Computed values

We ran DD-r2SCANH on ordered GaSe0.75S0.25 (P63mc, no. 186) and found that its computed direct band gap is 2.352 eV.
When WTaMo4 (Cmmm, no. 65) is calculated with PBEsol, the ΔEf is -0.10 eV per atom.